First-principles data

r2SCAN meta-GGA predicts that Al1 C5 Fe2 Ti4 (No. 194) has a magnetization M of 0.00 Bohr magnetons per atom.
r²SCAN+rVV10 gives Mg3TiSe5 (P-4m2) a magnetization M of 0.00 Bohr magnetons per atom.
r²SCAN+U+rVV10 gives Cu1 O2 Pb1 (No. 164) a magnetization M of 0.00 Bohr magnetons per atom.
r2SCAN meta-GGA predicts that Be2 Ni1 Sc1 (No. 166) has a magnetization M of 0.00 Bohr magnetons per atom.
r2SCAN meta-GGA predicts that Co1 Fe2 Sn1 (No. 63) has a magnetization M of 1.84 Bohr magnetons per atom.
r²SCAN+rVV10 gives F8 Pd1 Zr1 (No. 66) a magnetization M of 0.00 Bohr magnetons per atom.
DFT (PBEsol) predicts that C1 Co1 Lu1 (No. 14) has a magnetization M of 0.00 Bohr magnetons per atom.
r²SCAN+rVV10 predicts that Mn4CN (P4122) has a magnetization M of 0.00 Bohr magnetons per atom.
r²SCAN+rVV10 gives RuNF2 (C2/c) a magnetization M of 0.00 Bohr magnetons per atom.
r2SCAN meta-GGA predicts that Ba3Cu2O5 (Cmcm) has a magnetization M of 0.00 Bohr magnetons per atom.
r2SCAN meta-GGA predicts that Si6 Zr1 (No. 63) has a magnetization M of 0.00 Bohr magnetons per atom.
r²SCAN+rVV10 gives Bi1 Cu1 Sb2 (No. 164) a magnetization M of 0.00 Bohr magnetons per atom.
r2SCAN meta-GGA gives Al4 Na1 Ni3 O12 (No. 38) (remark: the magnetic order is undecided) a magnetization M of 0.15 Bohr magnetons per atom.
r²SCAN+rVV10 gives S5 Ta1 Y2 (No. 2) a magnetization M of 0.00 Bohr magnetons per atom.
r2SCAN meta-GGA predicts that RbAgF3 (Pm-3m) has a magnetization M of 0.00 Bohr magnetons per atom.
r²SCAN+U gives titanium borate (No. 15) (remark: the magnetic order is undecided) a magnetization M of 0.20 Bohr magnetons per atom.
r²SCAN+rVV10 gives Bi4 S5 Te1 (No. 26) a magnetization M of 0.00 Bohr magnetons per atom.
r²SCAN+rVV10 predicts that Ca2 Pb1 Te3 (No. 129) has a magnetization M of 0.00 Bohr magnetons per atom.
r2SCAN meta-GGA gives Al2 Mg2 O5 (No. 74) a magnetization M of 0.00 Bohr magnetons per atom.
r2SCAN meta-GGA predicts that H3 Mo2 Re2 (No. 164) has a magnetization M of 0.00 Bohr magnetons per atom.
r2SCAN meta-GGA predicts that Mg1 O4 Sc2 (No. 227) has a magnetization M of 0.00 Bohr magnetons per atom.
r²SCAN+rVV10 predicts that perovskite SrVO₃ (remark: the magnetic order is undecided) has a magnetization M of 0.20 Bohr magnetons per atom.
r2SCAN meta-GGA gives Ag1 Nb1 O4 Sr1 (No. 67) a magnetization M of 0.00 Bohr magnetons per atom.
r2SCAN meta-GGA gives N4 W1 Y2 (No. 14) a magnetization M of 0.00 Bohr magnetons per atom.
r2SCAN meta-GGA gives Hg1 Pd1 Sn1 (No. 216) a magnetization M of 0.00 Bohr magnetons per atom.
r2SCAN meta-GGA gives Ge2 O6 Re1 (No. 162) a magnetization M of 0.00 Bohr magnetons per atom.
r2SCAN meta-GGA gives Cd3 O6 Rh1 (No. 206) a magnetization M of 0.00 Bohr magnetons per atom.
r2SCAN meta-GGA predicts that Ti2RuSi (Cm) has a magnetization M of 0.01 Bohr magnetons per atom.
r²SCAN+rVV10 predicts that Ni1 P1 Zn1 (No. 62) has a magnetization M of 0.00 Bohr magnetons per atom.
r²SCAN+rVV10 predicts that Nb2 S5 (No. 12) has a magnetization M of 0.00 Bohr magnetons per atom.
r²SCAN+U gives NiSiO4 (P1) a magnetization M of 0.06 Bohr magnetons per atom.
r2SCAN meta-GGA predicts that YAuF6 (Cmme) has a magnetization M of 0.00 Bohr magnetons per atom.